Calculated properties

Compound, Symmetry, System, Method, Remark, Substitution energy [eV]
BaPtAs2O8, P-3, "Mo substituting for As, 1 in 6", r2SCAN meta-GGA, -, -1.79
Ge9Si7, Cm, "In substituting for Ge (site 8 of 9), 1 in 18", DFT-LDA, doubtful: it includes the strain energy of another functional's geometry, 0.79
Ga3NiPt4Y2, C222, "Al substitutional on Ga (8-fold site), 1-in-9 replacement", HSE06 hybrid DFT, doubtful: it includes the strain energy of another functional's geometry, -0.39
Zr2Si, I4/mcm, "Pd substituting for Si, 1 in 8", HSE06 hybrid DFT, -, 1.61
NbSe2 (niobium diselenide), P63/mmc, "As substitutional on Nb (site 1 of 2), 1-in-12 replacement", rMS-RPBEl, doubtful: it includes the strain energy of another functional's geometry, 3.16
MoCa2N3, P-1, "C substitutional on N (site 2 of 3), 1-in-18 replacement", r2SCAN meta-GGA, -, 2.16
Zr2Hf3C2N3, Cm, "B substitutional on C (next to 3 Hf and 3 Zr), 1-in-6 replacement", PET-OMAD-S (machine-learned potential), -, 1.10
A15 AlMo3, Pm-3n, "Sn substitutional on Al, 1-in-8 replacement", HSE06 hybrid DFT, doubtful: it includes the strain energy of another functional's geometry, 1.24
D022 Pd3Nb, I4/mmm, "Pb substitutional on Nb, 1-in-9 replacement", r²SCAN-L, doubtful: it includes the strain energy of another functional's geometry, 0.75
Cu2La2O5, Cm, "F substitutional on O (5-fold site), 1-in-20 replacement", SevenNet-0 (machine-learned potential), -, -1.43
Mg2Pt9Ag, P4/mmm, "Au substituting for Mg, 1 in 8", MS-PBEl, doubtful: it includes the strain energy of another functional's geometry, 2.77
CaY2Se4, Imma, "Bi substituting for Se (4-fold site), 1 in 32", PET-OMat-S (machine-learned potential), -, 3.38
TiNbWAl5, P4/mmm, "Ga substituting for Al (next to 6 Al, 2 Nb, 2 Ti and 2 W), 1 in 20", rev-vdW-DF2, doubtful: it includes the strain energy of another functional's geometry, 0.18
Ga3Co13, Amm2, "Al substitutional on Ga (next to 11 Co and 1 Ga), 1-in-6 replacement", r2SCAN meta-GGA, doubtful: it includes the strain energy of another functional's geometry, -0.50
pyrite iridium oxide, -, "H substitutional on O, 1-in-16 replacement", DFT (PBEsol), -, 2.97
CuSbS2 (copper antimony disulfide), P-1, "Co substitutional on Cu (2-fold site), 1-in-8 replacement", DFT (PBEsol), -, -0.07